Simulation summary

PBE run on copper(II) oxide (No. 131), under biaxial strain of +2% in the (001) plane finished: strain normal to the (001) plane = -1.415 %
SevenNet-0 (machine-learned potential) run on Sr3MgO4 (P4/mmm) finished: formation energy = -2.59 eV per atom